hybrid DFT (HSE06) run on IrNaRb2O6 in Fm-3m finished: theoretical least direct gap = 1.37 eV, theoretical band gap with spin-orbit coupling = 1.29 eV, theoretical least direct gap with spin-orbit coupling = 1.32 eV
r²SCAN+rVV10 run on TaHfTe4 in P2/m finished: electrons per atom (filled shells, Hf 5d) = 3.0, electrons per atom (filled shells, Ta 5d) = 3.9, band centre from the Fermi level (filled shells, Ta 5d) = -2.95 eV, electrons per atom (filled shells, Te 5s) = 1.8, band centre from the Fermi level (filled shells, Te 5s) = -11.54 eV, electrons per atom (filled shells, Te 5p) = 4.3